{"formula": "gas-phase dissociation InBr3(thf) → InBr3 + THF", "case": "thf: tetrahydrofuran", "xc": "PBE0-D3(BJ)//ωB97X-D3(BJ)", "remark": "not checked against measurements", "energy required to break the bond at T = 0 K [eV]": 1.04}
{"formula": "inelastic electron–CF2ClCF2Cl collision yielding the cation CF2Cl⁺ and the anion CF2Cl⁻ in the gas phase", "case": "parent molecule: 1,2-dichlorotetrafluoroethane", "xc": "CCSD(T)//ωB97X-D3(BJ)", "remark": "not checked against measurements", "thermochemical threshold at 0 K [eV]": 10.31}
{"formula": "bare Ru(0001) slab", "case": "reaction HfCl4 → HfCl3* + Cl* at a full inhibitor layer of benzenethiol (bound by PhSH → C6H5* + S* + ½ H2; 1.9 per nm²), 1.57 nm² cell, gas at 10 Pa", "xc": "transition-state theory on optB88-vdW//r2SCAN+rVV10", "remark": "not checked against measurements; a higher saddle may lie on the way; from a constrained structure, not a true saddle; the inhibitors move aside, over an unknown barrier; the product can fall back, so it assumes a further step that takes 1 s; with estimated vibrations", "log10(r_net / s⁻¹) per site at 150 °C, competing reactions neglected": -4.0, "log10(r_net / s⁻¹) per site at 250 °C, competing reactions neglected": -5.8, "log10(r_net / s⁻¹) per site at 350 °C, competing reactions neglected": -7.0}
{"formula": "CoSi2(111) (bare, Si-Co-Si termination)", "case": "Co atom (in C4CoO4; bonded to 4 C, and to Si of the surface; Co-C 1.75 to 2.02 Å, Co-surface Si 2.28 Å) of reacted Co2(CO)8 (split into 2 × C4CoO4 (on Co and Si)), coverage 0.91 per nm²", "xc": "r2SCAN ΔSCF on r2SCAN+rVV10 geometries", "remark": "its lab check passed, but had no case like this; other products may be lower; less sure for a transition metal in a compound", "Co 2p3/2 CLS relative to the substrate component [eV]": 1.13, "initial-state contribution to the Co 2p3/2 core-level shift relative to the substrate peak [eV]": 1.05, "final-state contribution to the Co 2p3/2 core-level shift relative to the substrate peak [eV]": 0.08}
{"formula": "anatase TiO2 with 2 Ti replaced by Te in a supercell of 8 formula units", "case": "one quasi-random cell, stress-free, space group P-1", "xc": "r2SCAN+rVV10", "remark": "not checked against measurements", "⟨Ti–X⟩ bond length [Å]": 1.920, "d_min of Ti bonds [Å]": 1.826, "effective co-ordination number of titanium": 5.4, "largest deviation of Ti from its ideal lattice site [Å]": 0.59, "⟨Te–X⟩ bond length [Å]": 1.967, "d_min of Te bonds [Å]": 1.892}
{"formula": "two-atom system of uncharged S and Xe in free space", "case": "lowest electronic state found, relative to the separate atoms", "xc": "scalar-relativistic LDA", "remark": "not checked against measurements", "potential energy of interaction with the atoms 2 Å apart [eV]": 1.134, "potential energy of interaction with the atoms 2.2 Å apart [eV]": -0.078, "potential energy of interaction with the atoms 2.4 Å apart [eV]": -0.290, "potential energy of interaction with the atoms 2.6 Å apart [eV]": -0.104, "potential energy of interaction with the atoms 2.8 Å apart [eV]": -0.142, "potential energy of interaction with the atoms 3 Å apart [eV]": -0.214}
{"formula": "a-InGaZnO (In:Ga:Zn = 2:1:1)", "case": "O atom (bonded to 1 In, 1 Ga and 2 Zn; 2.99 Å from the defect) at an O vacancy (charge 0; the missing O was bonded to 3 In and 1 Zn; nearest metals Zn at 1.7 Å, In at 1.8 Å, In at 2.2 Å, In at 2.6 Å and Zn at 3.5 Å)", "xc": "LAK on r2SCAN geometries", "remark": "such values missed their lab check; a learned potential made the glass; the sign means little, as η is near 1", "electric quadrupole coupling constant C_Q of the O-17 nucleus [MHz]": 2.40}
{"formula": "gaseous dicarbonyl(cyclopentadienyl)(ethyl)ruthenium (RuCpEt(CO)2)", "case": "C atom (bonded to 2 H, C and Ru), isolated molecule", "xc": "HSE06 ΔSCF on r2SCAN+rVV10 geometries", "remark": "its lab check passed, but lacked some of these elements", "C 1s BE (vs. E_vac, one-point calibration to experiment) [eV]": 289.42, "C 1s core-level shift with respect to C bound to 4 H atoms in gaseous CH4 [eV]": -1.42}
{"formula": "180° wall with an (010) wall plane in the polar o-phase (Pca2_1) of HfO2", "case": "with the tetragonal pattern reversed and the polar layers in register, which is locally Pbca, strained across the polar axis by 0% along a and +1.5% along b", "xc": "HSE06 on r2SCAN+rVV10 geometries", "remark": "not checked against measurements", "wall energy [mJ/m²]": -5, "domain-wall migration barrier for a one-step shift of the whole wall, with O staying in its cation tetrahedron [mJ/m²]": 550.4}
{"formula": "RuO2Cl + Cl⁺ + 2e⁻ channel in the electron ionization of gas-phase RuO2Cl2", "xc": "r2SCAN-D4//ωB97X-D3(BJ)", "remark": "not checked against measurements", "thermochemical threshold at 0 K [eV]": 15.57}
{"formula": "corundum (alumina)", "case": "O vacancy, in its lowest form at each charge", "xc": "DFT-HSE06", "remark": "not checked against measurements", "algebraically smallest eigenvalue of P_ij, the elastic dipole tensor, in the +2 charge state with E_F at the valence-band edge (positive if the crystal expands) [eV]": -0.3, "intermediate principal value of the elastic dipole tensor (positive = expansive) for charge state +2, Fermi level at the VBM [eV]": 1.2, "P_1 in the +2 charge state for E_F = E_v (elastic dipole principal values ordered P_1 ≥ P_2 ≥ P_3, positive for dilatation of the crystal) [eV]": 16.9}
{"formula": "an isolated pair of neutral Xe and Hg atoms", "case": "lowest electronic state found, head-on collision, by centre-of-mass energy", "xc": "scalar-relativistic LDA", "remark": "not checked against measurements", "apsis of the collision at 1000 eV [Å]": 0.782, "apsis of the collision at 3000 eV [Å]": 0.574}
{"formula": "M-phase (P21/c) ZrO2 (-111) film with 5 layers of metal ions and vacuum on both sides", "case": "with 1 × (O replaced by 2 F) on each face per 44 Å² cell", "xc": "r2SCAN+rVV10", "remark": "not checked against measurements; the k-mesh can miss a band edge", "ionization energy averaged over both surfaces [eV]": 7.41, "χ (mean of both faces) [eV]": 3.13, "calculated bandgap (counting any surface states) [eV]": 4.28}
{"formula": "CuI(110)", "case": "reaction Cu* + I* + TMEDA(g) → Cu vacancy + CuI(TMEDA)(g) (TMEDA = tetramethylethylenediamine) at a top Cu atom (originally bonded to 3 I), 1.52 nm² cell", "xc": "ωB97M-V//r2SCAN+rVV10", "remark": "not checked against measurements; includes a rearrangement of the surface; the vacancy's form may be peculiar to r2SCAN+rVV10", "overall reaction energy per atom removed [eV]": 1.89}
{"formula": "a perfect crystal of fcc Cu", "case": "pulled normal to (111) at 0 K with the lateral lattice held and no shear, in its smallest cell, which allows no slip, tension positive", "xc": "RPBE", "normal component of stress at 30% extension [GPa]": 17.0}
{"formula": "InGaZnO4 (amorphous)", "case": "O atom (neighbours Ga at 1.90 Å (which has 4 O), In at 2.24 Å (5 O), In at 2.25 Å (6 O), In at 2.37 Å (5 O)), defect-free, quenched sample 3, 1 eV broadening, energy scale calibrated to ZnO's measured peak", "xc": "r2SCAN with half a core hole", "remark": "not checked against measurements; a learned potential made the glass", "O K-edge σ_abs at peak 1 of 3 [Mb]": 1.13, "O K-edge XAS intensity at the top of peak 2 of 3 (as a cross section) [Mb]": 1.01, "oxygen K-edge X-ray absorption cross section at peak 3 of 3 [Mb]": 0.37}
{"formula": "amorphous hydrogenated silicon carbonitride (a-SiCN:H) containing 39 at.% hydrogen (Si36N22C28H54 model)", "case": "reaction Si-C + H2 → Si-H + H-C of one molecule with one Si-C bond, at one 1.92 Å bond picked as typical, with the attacked Si bonded to 2 N and 2 C, and the leaving C to 4 Si at angles of 98°, 106° and 108° to the bond", "xc": "PBE0-D3(BJ) on r2SCAN+rVV10 geometries", "remark": "the same calculation in r2SCAN+rVV10 missed its lab check on reaction energies; the glass is a bond-switching model", "reaction energy relative to the gas-phase molecule and the pristine glass (negative = exothermic) [eV]": 1.10}
{"formula": "Au", "sg": "Fm-3m", "case": "Mg on Au's site at the top of the slip by 1/6[11-2] on (111)", "xc": "DFT-r2SCAN", "Bader charge on Mg at the site closest to the fault plane [e]": 1.66, "nearest-neighbour distance of Mg at the site closest to the fault plane [Å]": 2.827, "magnesium Bader net charge away from the fault (bulk-like site) [e]": 1.66, "Mg nearest-neighbour distance far from the fault plane [Å]": 2.89, "relaxation volume at a bulk-like site far from the fault plane [Å3]": -0.9}
{"formula": "SnO2 (P42/mnm) with a substitutional bromine concentration of 1.7×10²¹ cm⁻³ (3.12% of the oxygen positions)", "case": "periodic array of neutral dopants, at the undoped r2SCAN lattice, site symmetry m, no spin-orbit coupling", "xc": "LAK on r2SCAN geometries", "remark": "the same calculation in HSE06 missed its lab check; another form is close in energy, and other methods may prefer it", "calculated energy gap change due to doping, between the band edges of host character [eV]": 0.017}
{"formula": "aqueous cleavage of the B-O bond of B(OH)2-OSi(OH)3 (a cluster model of borosilicate glass) by two HF", "case": "3 further explicit waters, etchant at 1 mol/L, its parts already together, associative path", "xc": "ωB97M-V/C-PCM//B3LYP-D4", "remark": "this method missed its lab check", "ΔG_RC relative to isolated reactants (T = 25 °C) [kJ mol⁻¹]": 29.5, "ΔG‡(TS1) vs. separated reactants (B–F formation + H transfer, 25 °C) [kJ mol⁻¹]": 50.9, "Gibbs free energy of the first intermediate (adduct) relative to the separated reactants at 25 °C [kJ mol⁻¹]": 14.3, "Gibbs free energy change from the isolated reactants to the second transition state (hydrogen transfer) at 25 °C [kJ mol⁻¹]": 28.2, "Gibbs free energy of the second intermediate (adduct) relative to the separated reactants at 25 °C [kJ mol⁻¹]": 14.6, "ΔG‡(TS3) relative to separated reactants (B–O scission + 3 H transfers, 25 °C) [kJ mol⁻¹]": 42.0}
{"formula": "gaseous PS2", "case": "name: phosphorus disulfide", "xc": "ωB97M-V without VV10//ωB97X-D3(BJ)", "molecular dipole moment [D]": 0.35}
{"formula": "ML-MoS2 with a substitutional O density of 8.6 nm⁻² on S sites", "case": "reaction S(surface) + H2O(g) → O(surface) + H2S(g), 1.40 nm² cell", "xc": "r2SCAN+rVV10", "remark": "not checked against measurements", "integral reaction energy at this coverage, averaged from zero coverage [eV]": 1.34, "avg. reaction energy, initial coverage 5.7 nm⁻², final coverage as stated [eV]": 1.52}
{"formula": "process e⁻ + SiCl2(OH)2 → SiCl2(OH) + OH⁻ (dissociative attachment, gas phase)", "xc": "B2GP-PLYP-D3(BJ)//ωB97X-D3(BJ)", "remark": "not checked against measurements", "thermochemical threshold at 0 K [eV]": 3.86}
{"formula": "gas-phase reaction [BeF2]2 → 2 BeF2", "xc": "ωB97M(2)//PBE0-D3(BJ)", "remark": "not checked against measurements", "heat of dissociation at 298 K [kJ mol⁻¹]": 144.8}
{"formula": "alpha-NbPd3", "case": "averaged over orientations, single crystal with fully diffuse surfaces", "xc": "RPBE + a Boltzmann size-effect model", "remark": "not checked against measurements; its bulk resistivity comes from a calculation that missed its lab check", "electrical resistivity as a 5 nm thin film at 295 K [micro-ohm cm]": 30.8, "electrical resistivity as a 10 nm thin film at 295 K [micro-ohm cm]": 23.4, "electrical resistivity as a 20 nm thin film at 295 K [micro-ohm cm]": 19.5, "electrical resistivity as a 50 nm thin film at 295 K [micro-ohm cm]": 17.0}
{"formula": "2H-tungsten diselenide", "case": "substitutional Sn on the W site", "xc": "DFT-HSE06", "zero-phonon line (ZPL) for electron capture at q = 0 [eV]": 0.95, "relaxation energy E_rel (electron capture, initial charge 0) [eV]": 0.06, "E_em (radiative e⁻ capture, initial charge 0) [eV]": 0.88, "luminescence band width at room temperature for capture of an electron by the defect with charge 0 [eV]": 0.13}
{"formula": "a-TiO2 (4.1 OH/nm²)", "case": "bis(cyclopentadienyl)ruthenium adsorbed, 1.46 nm² cell", "xc": "HSE06-D3(BJ)//r2SCAN+rVV10", "remark": "not checked against measurements; one patch of a glass that a learned potential made", "adsorption energy for molecular (undissociated) adsorption, negative if favorable [eV]": -1.24}
{"formula": "magnesium-doped Hf0.5Zr0.5O2 in the polar Pca2_1 phase, Mg on 3.12% of cation sites with compensating V_O on 1.56% of O sites", "case": "(111) film at +2% biaxial strain, one quasi-random Zr16Hf15MgO63 cell, lowest unconstrained path found for polarization reversal in 32 formula units", "xc": "r2SCAN+rVV10", "remark": "not checked against measurements; the saddle is unconfirmed", "energy barrier for polarization reversal [meV per formula unit]": 21.9}
{"formula": "two-atom system of uncharged P and Ga in free space", "case": "lowest electronic state found, relative to the separate atoms", "xc": "scalar-relativistic ωB97M-V", "remark": "not checked against measurements", "potential energy of interaction with the atoms 1.8 Å apart [eV]": -0.114, "potential energy of interaction with the atoms 2 Å apart [eV]": -1.588}
{"formula": "substoichiometric polar Pca2_1 HfO2 with uncompensated oxygen vacancies occupying 3.12% of the O sublattice", "case": "(111) film at -2% biaxial strain, Hf32O62 cell, uniform polarization reversal with oxygen crossing the cation planes, through Pbcm", "xc": "HSE06 on r2SCAN+rVV10 geometries", "calculated bandgap (at the transition state) [eV]": 2.73}
{"formula": "polar orthorhombic (Pca21) HfO2 with Ce on 6.25% of the cation sites, with the dopants filling adjacent cation planes in turn, normal to the polar phase's b axis", "case": "stress-free, Hf30Ce2O64 cell", "xc": "DFT-r2SCAN", "remark": "not checked against measurements", "mean optical dielectric constant": 4.86}
{"formula": "Si(100)-(2×1), with one H on each dimer atom", "case": "reaction Si-H* + Mo(MeCp)(CO)2(NO) → Si-Mo(CO)2(NO)* + MeCpH (Mo(MeCp)(CO)2(NO) = dicarbonyl(methylcyclopentadienyl)(nitrosyl)molybdenum), 1.18 nm² cell", "xc": "r2SCAN+rVV10", "remark": "this method missed its lab check on barriers", "energy barrier with respect to the adsorbed state [eV]": 2.12, "ΔE_TS (vs. separated reactants) [eV]": 1.55}